crystal; symmetry; system; method; harmonic average of the effective mass of holes over crystal directions [m0]
monoclinic Mg₂Cd₃STe₄; No. 8; -2.4% [010] uniaxial strain, lateral dimensions fixed; DFT (LDA); 0.494